{"compound": "hexagonal BN", "system": "Be(B) defect, measured host lattice constants, roughly C2v-symmetric defect with q = 0 and spin quantum number 1/2", "method": "DD-PBE0 on HSE06 geometries", "net unpaired spin on all boron atoms combined [electrons]": -0.07, "net unpaired spin on all beryllium atoms combined [electrons]": -0.01, "net unpaired spin on all nitrogen atoms combined [electrons]": 1.08}